| Crystal | Symmetry | System | Functional | Remark | Result |
|---|---|---|---|---|---|
| antiperovskite AlTb3C | - | - | r2SCAN+rVV10 | - | calculated density 7.33 g cm⁻³; ΔE vs. competing phases -59 meV per atom; density of states at the Fermi level 0.16 per eV per atom |
| Ni4ZrHf2Si4 | Immm, #71 | He in an interstitial position (He_{i}) | r²SCAN | - | single-atom helium binding energy in the host -3.77 eV; ΔV on adding one He atom 6.6 Å3; change in total magnetic moment of the cell on adding one He atom 0.00 Bohr magnetons |
| Rh7BiAg8S16 | Cm, #8 | - | HSEsol | - | computed E_gap with SO coupling 0.54 eV; calculated density 6.15 g cm⁻³; ΔE vs. competing phases 41 meV per atom |
| Sb4As2Se3 | P-3m1, #164 | - | rev-vdW-DF2 | - | total magnetic moment per atom 0.00 μB per atom |
| In4GeTe4 | I-4 | neutral Te vacancy | r2SCAN+rVV10 | - | total magnetic moment change ΔM upon vacancy formation 0.00 Bohr magnetons |
| Hf2ZrSi2 | P4/mbm | - | r²SCAN | - | computed energy gap 0.00 eV |
| WCs2F7 | C2/c, #15 | - | r2SCAN+U | - | shear modulus 5 GPa; Young's modulus E 15 GPa |
| α-Si3N4 | - | O in an interstitial position (O_{i}) | r²SCAN | with the framework broken | single-atom oxygen binding energy in the host -1.45 eV |